Calculated properties

Task: estimate the optB88-vdW result for indium monoantimonide (space group P4/mmm) (initial structure: P4/mmm).
Answer: calculated energy band gap 0.00 eV
In the lab, InSb (F-43m) shows a band gap of 0.17 eV (298 K).